| Crystal | Symmetry | System | Theory | Result | measured |
|---|---|---|---|---|---|
| tetragonal La2NiGa10 | I4/mmm, No. 139 | - | DFT (r2SCAN) | a-axis length 4.339 Å; c lattice constant 26.07 Å; mass density 6.993 g/cm^3; mean NN distance 2.610 Å; smallest first-neighbour distance of nickel 2.509 Å; maximum first-shell bond length around nickel 2.509 Å | a = 4.292, c = 26.41 Å (Ce2NiGa10 type) |
| TlInSe | C2/m | +1.5% biaxial strain in the (001) plane | DFT (r2SCAN) | a-axis length 13.38 Å; b 4.304 Å; c lattice constant 7.691 Å; mass density 7.171 g/cm^3; mean NN distance 2.894 Å; smallest first-neighbour distance of thallium 3.037 Å | - |